Computed values

| formula | system | functional | remark | stable charge with the Fermi level at the VBM of amorphous InGaZnO4 [e] | stable charge with the Fermi level at the CBM of amorphous InGaZnO4 [e] |
|---|---|---|---|---|---|
| O vacancy with added NH near the a-SiO₂/a-InGaZnO₄ interface | 5.6 Å into the amorphous SiO2 from interface 1 | HSE06 | one site in one model; shallow levels aren't counted | 2 | 0.00 |